DFT results

Within r2SCAN+rVV10, an Al atom (bonded to O and 2 C, and to O of the surface) of intact adsorbed AlMe2(OiPr) on β-Si3N4(0001) with 6.0 OH and 6.0 NH per nm² (coverage 0.67 per nm²) (remark: the surface is metastable, as it has a lower form) is found to have a r(Al-O) of 1.82 Å, a r(Al-C) of 1.96 Å, an Al–O(surf) bond length of 1.91 Å and a height relative to the topmost heavy atom of the surface before adsorption of 1.7 Å.